melt-quenched amorphous InGaZnO4 (quench rate 3 K/ps), Ga atom (neighbours O at 1.87, 1.90 and 1.92 Å; H at 1.53 Å; nearest metal Ga at 2.96 Å; 1.53 Å from the defect) at an O vacancy holding one H (charge -1; as H on metal; the missing O was bonded to 3 Ga; nearest metals Ga at 1.9 Å, Ga at 2.4 Å, Ga at 2.5 Å, Ga at 2.7 Å and Zn at 3.4 Å) | HSE06 on r2SCAN geometries (remark: such values missed their lab check; a learned potential made the glass; it may ionize in a larger cell; metals trap two of the electrons, and in HSE06 such forms are almost never as stable as charge +1) | quadrupole coupling C_Q of ⁷¹Ga -31.4 MHz | field-gradient asymmetry η 0.14